## cooperite (PtS), ε$_{biax}$ = +1.5% in the (001) plane, all other strains zero
r2SCAN meta-GGA results
E$_{strained}$ − E$_{unstrained}$: 6.907 meV per atom
average in-plane stress (tensile positive): 3.826 GPa

## Ca$_2$CrO$_4$ in I4/mmm, no. 139, ε$_{biax}$ = +3% in the (001) plane, all other strains zero
MACE-MPA-0 (machine-learned potential) results
E$_{strained}$ − E$_{unstrained}$: 19.25 meV per atom
average in-plane stress (tensile positive): 7.739 GPa

## SnWO5 in Pmn21, -3% biaxial strain in the (001) plane, other dimensions held
SevenNet-0 (machine-learned potential) results
remark: doubtful
E$_{strained}$ − E$_{unstrained}$: 37.10 meV per atom
average in-plane stress (tensile positive): -15.09 GPa

## vacancy-ordered double perovskite Cs2PtCl6 in Fm-3m, +1.5% biaxial strain in the (001) plane, other dimensions held
CHGNet 0.3.0 (machine-learned potential) results
E$_{strained}$ − E$_{unstrained}$: 1.063 meV per atom
average in-plane stress (tensile positive): 0.305 GPa